monoclinic Cs2LiSbI5Br in Pm, no. 6 / DFT-PBE / average Br nearest-neighbor distance 2.601 Å / average I nearest-neighbor distance 2.989 Å
triclinic Zr2Br7Cl in P1, no. 1 / PBE+D3(BJ) / average Br nearest-neighbor distance 2.556 Å
orthorhombic K2PdBr3Cl in Amm2, no. 38 / DFT-PBEsol / average Br nearest-neighbor distance 2.427 Å
monoclinic RbAuBr3 in C2/m, no. 12 / DFT-PBEsol (remark: doubtful) / average Br nearest-neighbor distance 2.464 Å